First-principles data

Formula; Space group; Case; Functional; Computed band gap [eV]; expt.
monoclinic platinum chromium titanium oxide (Pt2CrTiO6); P2/m, No. 10; -; r²SCAN+U; 0.00; -
triclinic lanthanum tantalum niobium nitride (LaTa2NbN6); P-1, No. 2; -; r²SCAN+rVV10; 1.73; -
orthorhombic thorium gold arsenide (Th4AuAs3); Cmcm, No. 63; -; HSE06; 0.00; -
monoclinic potassium lanthanum vanadium oxide (KLaV2O6); C2, No. 5; -; r²SCAN+U; 0.20; -
monoclinic VCa2O4F; C2/c, No. 15; -; r2SCAN; 4.27; -
ZrTaN3; Pba2; -; r2SCAN; 1.25; -
monoclinic nickel indium antimonide (NiIn2Sb3); C2/c, No. 15; -; r²SCAN+rVV10; 0.00; -
orthorhombic lithium silver oxide (Li2AgO2); Immm, No. 71; -; r2SCAN; 0.66; -
In7Si; R3m; -; r2SCAN; 0.00; -
tetragonal nickel palladium fluoride (NiPd2F6); P42/mnm, No. 136; -; r²SCAN+U; 1.80; -
monoclinic yttrium zirconium iridium oxide (YZrIrO6); P21/c, No. 14; non-spin-polarized; r2SCAN; 0.00; -
PON; C2; -; DD-r²SCANH; 6.57; -
orthorhombic Mn4CsAsTe3; Amm2, No. 38; -; HSE06; 2.06; -
tetragonal MnCo3Al2 intermetallic; P4/mmm, No. 123; -; r2SCAN; 0.00; -
monoclinic yttrium carbide (YC); C2/m, No. 12; -; r²SCAN+rVV10; 0.00; -
orthorhombic MoMnTeO6; P21212, No. 18; -; HSE06; 3.24; -
rhombohedral zinc nickel oxide (ZnNi3O4); R-3m, No. 166; -; r²SCAN+U; 2.81; -
tetragonal Th5Pt4Cd intermetallic; P4/mbm, No. 127; -; r2SCAN; 0.00; -
BePN2; Aea2; -; HSE06; 4.09; -
tetragonal NiCu6Sn intermetallic; P4/nmm, No. 129; -; r2SCAN; 0.00; -
orthorhombic CrNiAg2 intermetallic; Pma2, No. 28; -; r2SCAN; 0.00; -
tetragonal tin selenide (SnSe); I4/m, No. 87; -; G0W0 with spin-orbit coupling; 1.54; SnSe (phase not stated): band gap 0.9 eV (indirect, bulk)
KNaMn4As2Te2; Amm2; -; HSE06; 1.52; -
monoclinic rhenium nitride (ReN2); P21/c, No. 14; -; r2SCAN; 0.00; -